First-principles data

compound	space group	functional	result
Ti6PtZn	Pm-3, cubic	DFT (r2SCAN)	3d-projected local density of states at the Fermi level per eV per titanium atom 1.20; 5d-projected local density of states at the Fermi level per eV per platinum atom 0.24; 3d-projected local density of states at the Fermi level per eV per zinc atom 0.036
CaYAg10	Pmmm	DFT (r2SCAN)	3d-projected local density of states at the Fermi level per eV per calcium atom 0.54; 4d-projected local density of states at the Fermi level per eV per yttrium atom 1.52; 4d-projected local density of states at the Fermi level per eV per silver atom 0.061
IrPd3Ge2	Ibam	DFT (r2SCAN)	5d-projected local density of states at the Fermi level per eV per iridium atom 0.46; 4d-projected local density of states at the Fermi level per eV per palladium atom 0.27; 4s-projected local density of states at the Fermi level per eV per germanium atom 0.090; 4p-projected local density of states at the Fermi level per eV per germanium atom 0.25
Eu(OH)2·H2O	P2_1/m, monoclinic	DFT (r2SCAN)	5d-projected local density of states at the Fermi level per eV per europium atom 0.004; 4f-projected local density of states at the Fermi level per eV per europium atom 0.83; 2p-projected local density of states at the Fermi level per eV per oxygen atom 0.002; 1s-projected local density of states at the Fermi level per eV per hydrogen atom 0.00